At the LDA level, trigonal ordered Si$_{0.5}$Sn$_{0.5}$ in No. 156 shows an enthalpy of formation of 0.13 eV per atom.
According to BEEF-vdW, hexagonal VS$_2$ in No. 186 has an enthalpy of formation of -0.89 eV per atom.
At the PET-OMat-S (machine-learned potential) level, SnCd2STe2 in P-3m1 shows an enthalpy of formation of -0.32 eV per atom.
According to PBEsol, monoclinic Sr$_2$LuSbO$_6$ in No. 12 has an enthalpy of formation of -2.80 eV per atom.
At the SevenNet-0 (machine-learned potential) level, VNbFe4 in F-43m shows an enthalpy of formation of -0.16 eV per atom.
According to LDA, orthorhombic Cu$_2$HgSnS$_2$Se$_2$ in No. 40 (remark: doubtful: it includes the strain energy of another functional's geometry) has an enthalpy of formation of -0.26 eV per atom.
At the r²SCAN level, BaHg2BiSb in P21/m shows an enthalpy of formation of -0.46 eV per atom.
At the PBEsol level, orthorhombic FeNiB$_2$ in No. 38 shows an enthalpy of formation of -0.38 eV per atom.
At the revTPSS level, tetragonal Sr$_3$HfTiO$_7$ in No. 107 (remark: doubtful: it includes the strain energy of another functional's geometry) shows an enthalpy of formation of -3.20 eV per atom.
At the MACE-MPA-0 (machine-learned potential) level, tetragonal MnNi$_5$P in No. 123 shows an enthalpy of formation of -0.30 eV per atom.
According to r²SCAN, monoclinic Y$_2$Pd$_6$Al in No. 12 has an enthalpy of formation of -0.90 eV per atom.
At the PET-OMat-S (machine-learned potential) level, monoclinic CeAs$_5$ in No. 11 shows an enthalpy of formation of -0.42 eV per atom.
At the PET-MAD-S 1.6 (machine-learned potential) level, orthorhombic Re$_5$Ag$_3$ in No. 35 shows an enthalpy of formation of 0.43 eV per atom.
According to r²SCAN, tetragonal BaAuZn$_2$Ge in No. 107 has an enthalpy of formation of -0.51 eV per atom.
At the PET-MAD-S 1.6 (machine-learned potential) level, rhombohedral Fr$_3$K$_2$AgSbP in No. 160 shows an enthalpy of formation of -0.39 eV per atom.
At the PBEsol level, orthorhombic Cs$_2$SrTe$_2$ in No. 72 shows an enthalpy of formation of -1.22 eV per atom.
At the MS-B86bl level, tetragonal Sr$_2$Au$_3$AlGe$_4$ in No. 115 (remark: doubtful: it includes the strain energy of another functional's geometry) shows an enthalpy of formation of -0.56 eV per atom.
At the PBEsol level, tetragonal Tl$_2$TeCl$_4$Br$_2$ in No. 139 shows an enthalpy of formation of -0.80 eV per atom.
At the r²SCAN level, trigonal ZnMoN$_2$ in No. 156 shows an enthalpy of formation of 0.05 eV per atom.
At the LDA level, rhombohedral In$_2$Al$_5$P$_7$ in No. 160 (remark: doubtful: it includes the strain energy of another functional's geometry) shows an enthalpy of formation of -0.47 eV per atom.
At the SevenNet-0 (machine-learned potential) level, tetragonal Ta$_2$Re in No. 139 shows an enthalpy of formation of -0.29 eV per atom.
According to HSE06, orthorhombic InAl$_3$SbAs$_3$ in No. 25 has an enthalpy of formation of -0.46 eV per atom.
According to PBEsol, rhombohedral Hf$_2$FeN in No. 160 has an enthalpy of formation of -0.88 eV per atom.
According to optPBE-vdW, CaAl2Sb in P4/mmm has an enthalpy of formation of -0.28 eV per atom.
At the PBEsol level, tetragonal In$_2$GeS$_4$ in No. 119 shows an enthalpy of formation of -0.39 eV per atom.
At the PET-MAD-S 1.6 (machine-learned potential) level, Al3B5N5Sb3 in P3m1 (remark: doubtful: it includes the strain energy of another functional's geometry) shows an enthalpy of formation of 0.21 eV per atom.
At the LDA level, AlGa3PAs2Sb in P1 (remark: doubtful: it includes the strain energy of another functional's geometry) shows an enthalpy of formation of -0.29 eV per atom.
At the HSE06 level, orthorhombic MnCu$_5$ in No. 38 (remark: not the ground state; doubtful: it includes the strain energy of another functional's geometry) shows an enthalpy of formation of 0.08 eV per atom.
According to HSE06, rhombohedral Ti$_3$Cu$_2$AgS$_8$ in No. 166 has an enthalpy of formation of -0.98 eV per atom.
At the LDA level, monoclinic CuAg$_2$O in No. 12 (remark: doubtful: it includes the strain energy of another functional's geometry) shows an enthalpy of formation of -0.16 eV per atom.
According to r²SCAN, rhombohedral Nb$_3$Mo$_3$PbGe in No. 146 has an enthalpy of formation of -0.07 eV per atom.
At the r²SCAN level, orthorhombic Sc$_2$NiC$_4$ in No. 72 shows an enthalpy of formation of -0.43 eV per atom.